DFT results

Formula & Symmetry & Method & Remark & Result \\
\hline
sulvanite copper tantalum telluride & - & harmonic phonons in HSE06 (as a correction to r2SCAN's) & - & mean phonon frequency by HSE06 126 cm⁻¹; zero-point energy by HSE06 23.5 meV per atom; lowest phonon among the waves that double the cell (negative if imaginary) by HSE06 31 cm⁻¹; top of the phonon spectrum by HSE06 230 cm⁻¹; root-mean-square displacement of Te along one axis at 0 K by HSE06 0.0394 Å; mean force constant of Te by HSE06 135 N/m \\
copper metavanadate (CuV$_{2}$O$_{6}$) & P$\bar{1}$, No. 2 & harmonic phonons in HSE06 (with PBEsol+U's Born charges) & - & mean phonon frequency by HSE06 417 cm⁻¹; zero-point energy by HSE06 77.5 meV per atom; lowest phonon among the waves that double the cell (negative if imaginary) by HSE06 43 cm⁻¹; top of the phonon spectrum by HSE06 1073 cm⁻¹; mean force constant of O by HSE06 277 N/m; mean frequency of O's phonons by HSE06 458 cm⁻¹ \\
NaMnSi2O6 & C2/c & harmonic phonons in HSE06 (with PBEsol+U's Born charges) & - & mean phonon frequency by HSE06 475 cm⁻¹; zero-point energy by HSE06 88.3 meV per atom; lowest phonon among the waves that double the cell (negative if imaginary) by HSE06 84 cm⁻¹; top of the phonon spectrum by HSE06 1147 cm⁻¹; root-mean-square displacement of O along one axis at 0 K by HSE06 0.0548 Å; mean force constant of O by HSE06 332 N/m \\
Gd3GaO6 & Cmc21 & harmonic phonons in HSE06 (as a correction to r2SCAN's, with PBEsol's Born charges) & - & mean phonon frequency by HSE06 315 cm⁻¹; zero-point energy by HSE06 58.6 meV per atom; lowest phonon among the waves that double the cell (negative if imaginary) by HSE06 54 cm⁻¹; top of the phonon spectrum by HSE06 680 cm⁻¹; root-mean-square displacement of Ga along one axis at 0 K by HSE06 0.0364 Å; mean force constant of Ga by HSE06 366.3 N/m \\
ceria (CeO$_{2}$) & - & harmonic phonons in HSE06 (as a correction to r2SCAN's) & - & mean phonon frequency by HSE06 306 cm⁻¹; zero-point energy by HSE06 57.0 meV per atom; lowest frequency by HSE06 among the waves that double the primitive cell (negative if imaginary) 115.2 cm⁻¹; top of the phonon spectrum by HSE06 611 cm⁻¹ \\
Cr$_{2}$TeO$_{6}$ & P4$_{2}$/mnm, No. 136 & harmonic phonons in HSE06 (as a correction to r2SCAN's, with PBEsol+U's Born charges) & - & mean phonon frequency by HSE06 443 cm⁻¹; zero-point energy by HSE06 82.4 meV per atom; lowest phonon among the waves that double the cell (negative if imaginary) by HSE06 84 cm⁻¹; top of the phonon spectrum by HSE06 818 cm⁻¹; root-mean-square displacement of O along one axis at 0 K by HSE06 0.0504 Å; mean force constant of O by HSE06 281 N/m \\
wurtsalt ZrZnN$_{2}$ & P3m1, No. 156 & harmonic phonons in HSE06 (as a correction to r2SCAN's) & - & mean phonon frequency by HSE06 345.3 cm⁻¹; zero-point energy by HSE06 64.2 meV per atom; lowest phonon among the waves that double the cell (negative if imaginary) by HSE06 60 cm⁻¹; highest phonon by HSE06 748 cm⁻¹ \\
double perovskite barium manganese tungstate & - & harmonic phonons in HSE06 (as a correction to r2SCAN's, with PBEsol+U's Born charges) & - & mean phonon frequency by HSE06 293 cm⁻¹; zero-point energy by HSE06 54.6 meV per atom; lowest phonon among the waves that double the cell (negative if imaginary) by HSE06 73 cm⁻¹; top of the phonon spectrum by HSE06 836 cm⁻¹; root-mean-square displacement of O along one axis at 0 K by HSE06 0.0611 Å; mean force constant of O by HSE06 183 N/m \\
Ti$_{2}$Si$_{2}$O$_{7}$ & C2/m, No. 12 & harmonic phonons in HSE06 (with PBEsol+U's Born charges) & - & mean phonon frequency by HSE06 482 cm⁻¹; zero-point energy by HSE06 89.6 meV per atom; lowest phonon among the waves that double the cell (negative if imaginary) by HSE06 93 cm⁻¹; top of the phonon spectrum by HSE06 1248 cm⁻¹; root-mean-square displacement of Ti along one axis at 0 K by HSE06 0.0392 Å; mean force constant of Ti by HSE06 282 N/m \\
Sr2GaTaO6 & I4/m & harmonic phonons in HSE06 (as a correction to r2SCAN's) & - & mean phonon frequency by HSE06 319 cm⁻¹; zero-point energy by HSE06 59.4 meV per atom; lowest phonon among the waves that double the cell (negative if imaginary) by HSE06 41 cm⁻¹; top of the phonon spectrum by HSE06 864 cm⁻¹; mean force constant of O by HSE06 204 N/m; mean frequency of O's phonons by HSE06 418 cm⁻¹ \\
hexagonal GaYO$_{3}$ & P6$_{3}$cm, No. 185 & harmonic phonons in HSE06 (as a correction to r2SCAN's) & - & mean phonon frequency by HSE06 349.9 cm⁻¹; zero-point energy by HSE06 65.1 meV per atom; lowest phonon among the waves that double the cell (negative if imaginary) by HSE06 61 cm⁻¹; highest phonon by HSE06 733 cm⁻¹ \\
iron aluminate (FeAl$_{2}$O$_{4}$) & I4$_{1}$/amd, No. 141 & harmonic phonons in HSE06 (with PBEsol+U's Born charges) & - & mean phonon frequency by HSE06 441 cm⁻¹; zero-point energy by HSE06 81.9 meV per atom; lowest phonon among the waves that double the cell (negative if imaginary) by HSE06 90 cm⁻¹; top of the phonon spectrum by HSE06 809 cm⁻¹; mean force constant of Fe by HSE06 188.6 N/m \\
cadmium orthogermanate (Cd$_{2}$GeO$_{4}$) & R$\bar{3}$, No. 148 & harmonic phonons in HSE06 (as a correction to r2SCAN's) & relaxed again to a volume 11% larger than its try's & mean phonon frequency by HSE06 331 cm⁻¹; zero-point energy by HSE06 61.6 meV per atom; lowest phonon among the waves that double the cell (negative if imaginary) by HSE06 23 cm⁻¹; top of the phonon spectrum by HSE06 805 cm⁻¹; root-mean-square displacement of O along one axis at 0 K by HSE06 0.0646 Å; mean force constant of O by HSE06 241 N/m \\
Sc$_{6}$WO$_{12}$ (scandium tungsten oxide) & R$\bar{3}$, No. 148 & harmonic phonons in HSE06 (as a correction to r2SCAN's) & - & mean phonon frequency by HSE06 380 cm⁻¹; zero-point energy by HSE06 70.6 meV per atom; lowest phonon among the waves that double the cell (negative if imaginary) by HSE06 77 cm⁻¹; top of the phonon spectrum by HSE06 863 cm⁻¹; root-mean-square displacement of O along one axis at 0 K by HSE06 0.0545 Å; mean force constant of O by HSE06 218 N/m \\
NaGaSi2O6 & C2/c & harmonic phonons in HSE06 (as a correction to r2SCAN's) & - & mean phonon frequency by HSE06 477 cm⁻¹; zero-point energy by HSE06 88.7 meV per atom; lowest phonon among the waves that double the cell (negative if imaginary) by HSE06 76 cm⁻¹; top of the phonon spectrum by HSE06 1171 cm⁻¹; root-mean-square displacement of O along one axis at 0 K by HSE06 0.0539 Å; mean force constant of O by HSE06 343 N/m \\
spinel manganese gallate & - & harmonic phonons in HSE06 (as a correction to r2SCAN's, with PBEsol+U's Born charges) & - & mean phonon frequency by HSE06 364 cm⁻¹; zero-point energy by HSE06 67.7 meV per atom; lowest phonon among the waves that double the cell (negative if imaginary) by HSE06 83 cm⁻¹; top of the phonon spectrum by HSE06 712 cm⁻¹; root-mean-square displacement of Ga along one axis at 0 K by HSE06 0.0359 Å; mean force constant of Ga by HSE06 275.3 N/m \\